Crystal	Case	Functional	Remark	Rise of the departing fragment (at 137.69 fs) [Å]	Rise of the departing fragment (at 167.68 fs) [Å]	Rise of the departing fragment (at 203.68 fs) [Å]	Rise of the departing fragment (at 236.68 fs) [Å]	Rise of the departing fragment (at 272.68 fs) [Å]	Rise of the departing fragment (at 308.68 fs) [Å]
chlorinated m-HfO2(-111) with 2.3 terminal Cl and 6.9 bridging Cl per nm²	recoil ejection of HfCl from the surface, kick along the outward normal to the group HfCl as a whole with ligands that it shared with its neighbours, which has 6 Hf-O, 1 Hf-Cl and 1 Cl-Hf bonds to the surface and whose Hf lies 2.88 Å below the highest atom, 1.31 nm² cell at 0 K, one trajectory after a recoil of 15.58 eV, the departing fragment being the kicked atoms with any ligands that hung on them, less any that have broken away	r²SCAN molecular dynamics	may be off, as the trajectory didn't conserve energy well	3.55	4.01	4.54	5.03	5.54	6.04